| crystal | symmetry | system | functional | remark | result |
|---|---|---|---|---|---|
| diamond (C) | - | carbon–sulfur complex (C_i–S_C), charge +2, C1 symmetry, local vibrational mode: the 3rd highest of 3 found about its light atoms, mostly of atoms other than the defect's C | PBEsol at r2SCAN's lattice | - | harmonic frequency ω 1476 cm^-1 |
| germanium vacancy (V_Ge) in the vicinity of the Ge(001)-HfO2 interface | - | in Ge, 7.5 Å from interface 1 (upper Ge(001) face in contact with HfO2), site coordinated by 4 Ge | hybrid DFT (HSE06) | one site in one model; this method missed its lab check | Fermi contact coupling of 73Ge at the atom carrying the most spin, charge state -3 -172.2 MHz |
| single H2O molecule on freestanding single-layer 1H-MoS2 with a one-ring pore removing three Mo and three S columns | - | at the transition state for permeation | HSE06-D3(BJ) on r2SCAN+rVV10 geometries | the gas bonds to the opening on its way, and may stay there; the molecule can also react with the sheet | size of the largest atomic magnetic moment antiparallel to the main moment, integrated over its PAW sphere 0.72 μB; max. local moment magnitude (PAW sphere) 0.72 μB; theoretical Γ-point band gap (72-atom sheet supercell) 0.92 eV |
| V2N | No. 162 | titanium diffusion by exchange with a vacancy, on the V sublattice, in a pair with one V vacancy | optB86b-vdW on r2SCAN geometries | the same calculation in r2SCAN missed its lab check; a lower path may be missing | Ea for diffusion at constant cv 2.53 eV |
| 4H-SiC | P63mc | Mo on Si's site, 4H polytype, quasi-cubic (k) Si site, charge +1, 1 unpaired electron, no free-carrier scattering, 1e20 defects/cm³ | r2SCAN + T-matrix and Boltzmann transport | this method missed its lab check on dopants that give free carriers; leaves out scattering by the defect's spin or reorientation; rough, as its electronic state depends on the k-points | average defect scattering rate of 2 THz phonons from mass contrast alone 0.50 ns⁻¹; average defect scattering rate of 3 THz phonons from mass contrast alone 3.5 ns⁻¹; average defect scattering rate of 4 THz phonons from mass contrast alone 19 ns⁻¹; average defect scattering rate of 6 THz phonons from mass contrast alone 330 ns⁻¹; average defect scattering rate of 8 THz phonons from mass contrast alone 92 ns⁻¹; average defect scattering rate of 12 THz phonons from mass contrast alone 60 ns⁻¹ |
| zirconium-doped 2H-MoSe2 (P63/mmc) at a doping level of 6.7×10²⁰ atoms/cm³ (4.17% Mo-site substitution) | - | layered bulk, ordered array of neutral dopants, undoped r2SCAN+rVV10 cell | r2SCAN on r2SCAN+rVV10 geometries | the same calculation in HSE06 missed its lab check | spin-orbit correction to the optical mass of the rigid-band host at equal hole concentration 1 % |
| H3PO4-promoted aqueous hydrolysis of the Si-H bond of the native-oxide-on-silicon model cluster Si(OSiH3)(SiH3)2-H | - | 3 added explicit waters, c(etchant) = 1 mol/L, along the associative path | ωB97M-V/SMD//B3LYP-D4 | this method missed its lab check | electronic part (gas phase) of the Gibbs activation barrier at 25 °C 44.6 kJ mol⁻¹; implicit solvation contribution to the free energy barrier at 25 °C 7.4 kJ mol⁻¹; ZPE contribution to ΔG‡ at 25 °C -7.3 kJ mol⁻¹; thermal enthalpy contribution to the Gibbs free energy of activation at 25 °C -2.4 kJ mol⁻¹; −TΔ‡S (25 °C) 61.9 kJ mol⁻¹ |
| Ta2N | P-31m | Os migration by the interstitial mechanism | DFT (r2SCAN) | not checked against measurements | in-plane migration barrier, (001) plane 2.33 eV; migration barrier in all three dimensions 2.95 eV; dissolution energy of Os at the rate-limiting saddle point (reference: bulk osmium) 8.51 eV |
| La-doped polar orthorhombic HfO2 (Pca2₁) with La on 12.5% of cation sites and charge-compensating vacancies on 3.12% of O sites | - | (001) thin film, 0% epitaxial strain, one Hf28La4O62 SQS supercell, lowest unconstrained path found for ferroelectric switching of 32 f.u. | HSE06 on r2SCAN+rVV10 geometries | - | theoretical bandgap energy (at the transition state) 4.79 eV |
| β-Si3N4(0001) termination carrying 6.0 NH2 + 6.0 NH per nm² | - | Co atom (in a molecule with no bond to the surface; bonded to 5 C and Co; one of 2 alike) of intact adsorbed dicobalt hexacarbonyl tert-butylacetylene, surface coverage 0.67 nm⁻² | r2SCAN ΔSCF on r2SCAN+rVV10 geometries | not checked against measurements; less sure for a transition metal in a compound | initial-state part of the Co 2p3/2 shift (relative to Co bonded to 5 C and Co in gaseous CCTBA) -0.22 eV |
| AlHCl* → AlH* + Cl* on the Al-terminated Ni2Al3(10-11) surface | - | - | rev-vdW-DF2 | this method missed its lab check | Ea from the adsorbed reactant 0.23 eV |
| monoclinic ZrO2 | P21/c | C on O's site next to Nb on Zr's site, charge 0, spin 1/2, on the O site with 4 Zr at a mean 2.21 Å, about C1 symmetry, nucleus: O with 1 Nb at 2.03 Å and 2 Zr at 2.10 to 2.16 Å, 2.74 Å from the atom with the most spin | hybrid DFT (HSE06) | this charge is never the stable one | ¹⁷O principal hyperfine coupling constant (smallest in magnitude) -3.59 MHz; ¹⁷O principal hyperfine coupling constant (middle by magnitude) -4.23 MHz; largest-magnitude principal value of the ¹⁷O hyperfine tensor -12.4 MHz; A_iso^core(¹⁷O) 1.99 MHz |